1. ZnTe (F-43m), N on Te's site, charge -1: r2SCAN meta-GGA on-site force constant of N (in any direction) 13.1 eV/Å²